Mg2SnGeN4 in Pc, No. 7, temperature: 300, bands: hse06, carriers: electrons, doping: 19
functional: AMSET without the carriers' screening of phonons (r2SCAN's bands fitted to HSE06's, with spin-orbit coupling)
electron mobility at room temperature (AMSET): 660 cm² V⁻¹ s⁻¹
electron mobility μe at room temperature along the second-highest-mobility axis (AMSET): 661 cm² V⁻¹ s⁻¹
POP share of the total electron scattering rate at room temperature (pure crystal): 64 %
polar optical phonon scattering rate of electrons in the pure crystal at room temperature: 7.1 per ps
electron mobility at n = 10¹⁹ cm⁻³ and 300 K (AMSET): 167 cm² V⁻¹ s⁻¹
AMSET n-type conductivity at room temperature for n = 10¹⁹ cm⁻³: 267 S/cm

MgZn2Te3 in Cc, No. 9
functional: AMSET without the carriers' screening of phonons (r2SCAN's bands fitted to HSE06's, with spin-orbit coupling)
S (AMSET, ne = 10¹⁹ cm⁻³, T = 900 K): -212 μV/K
polar optical phonon scattering rate of electrons in the pure crystal at 900 K: 84.0 per ps
POP share of the total electron scattering rate at 900 K (pure crystal): 92 %

Er3Pt2Si3 in Cmcm, No. 63
functional: r2SCAN
E_f: -1.22 eV/atom

Ti2VMo2 in R-3m, No. 166, (10-11) surface plane
functional: r2SCAN
surface energy: 2.56 J/m^2